Computed values

A15 AuTa3, Ta-site vanadium, 1 in 24; r2SCAN; energy of substitution: -0.17 eV
Cd2ZnSe3 (Imm2), Ga substituting for Cd, 1 in 10; HSE06 (remark: doubtful: it includes the strain energy of another functional's geometry); energy of substitution: 1.29 eV
ordered In0.625Al0.375As0.5Sb0.5 (R3m, No. 160), Se_Sb (site 4 of 4), 1 in 12; PBEsol (remark: doubtful: it relaxed to a cell whose proportions differ from the given one's by over 8%); energy of substitution: -0.22 eV
Ga5InP4As2 (C222, No. 21), S_As, 1 in 4; PET-OMAD-S (machine-learned potential); energy of substitution: -0.45 eV
ZnSr2S3 (Pnma, No. 62), As_S (site 2 of 3), 1 in 24; SevenNet-l3i5 (machine-learned potential); energy of substitution: 2.41 eV
Hf2Be17 (R-3m, No. 166), Zr_Hf, 1 in 4; MACE-MPA-0 (machine-learned potential); energy of substitution: -0.11 eV
orthorhombic germanium monosulfide (Pnma, No. 62), Bi_Ge, 1 in 16; MS1 (remark: doubtful: it includes the strain energy of another functional's geometry); energy of substitution: 0.94 eV
LiVSe2 (R3m), Mg substituting for V, 1 in 7; HSE06 (remark: doubtful: it includes the strain energy of another functional's geometry); energy of substitution: -3.87 eV
Al2Cu3Y (Cmcm, No. 63), Lu_Y, 1 in 4; r2SCAN; energy of substitution: 0.30 eV
SnAu3Ba2Sb4 (C222, No. 21), Y_Ba, 1 in 6; r2SCAN; energy of substitution: 0.81 eV
CrMoNb6 (I4/mmm, No. 139), Sb_Cr, 1 in 4; PET-OMat-S (machine-learned potential); energy of substitution: -0.30 eV
ordered Sr0.5Ca0.5NbO3 (I-42m, No. 121), Bi_Ca, 1 in 4; PBEsol; energy of substitution: 5.56 eV
MgLa2Y (C2/m), Cd substituting for Mg, 1 in 8; r2SCAN; energy of substitution: -0.53 eV
Ir3Fe (P4/mmm, No. 123), Lu_Ir (site 1 of 2), 1 in 24; PBEsol; energy of substitution: -0.35 eV
C15 Cr2Nb (Fd-3m, No. 227), Au_Nb, 1 in 8; MS1; energy of substitution: -0.02 eV
Ir7Ru (Fm-3m, No. 225), Mn_Ir (next to 12 Ir), 1 in 28; r2SCAN; energy of substitution: -0.86 eV
In2PdPtTi2 (P-6m2, No. 187), Zn_In (next to 3 Pd, 2 Pt and 6 Ti), 1 in 12; SevenNet-0 (machine-learned potential); energy of substitution: -0.21 eV
SnGe2Si4 (P1, No. 1), Sb_Sn (next to 1 Ge, 1 Si and 2 Sn), 1 in 4; r2SCAN; energy of substitution: 0.48 eV
Mg15Sb (P-6m2, No. 187), Ag_Mg (site 2 of 5), 1 in 45; r2SCAN; energy of substitution: -0.38 eV
Y3Sc4N7 (Imm2), C substituting for N (site 3 of 7), 1 in 14; r2SCAN+rVV10; energy of substitution: 4.11 eV
Ir2Ba4O9 (P-3m1, No. 164), S_O (5-fold site), 1 in 18; r2SCAN; energy of substitution: 1.48 eV
PdTiSi (Pnma, No. 62), Ag_Pd, 1 in 8; PBEsol; energy of substitution: 1.75 eV
ordered Sc0.4Al0.6N (Imm2, No. 44), P_N (next to 4 Al), 1 in 25; PBEsol; energy of substitution: 2.80 eV
ordered Ta0.5Nb0.5As0.5P0.5 (Cc, No. 9), Si_As (site 1 of 2), 1 in 8; PBEsol; energy of substitution: 0.76 eV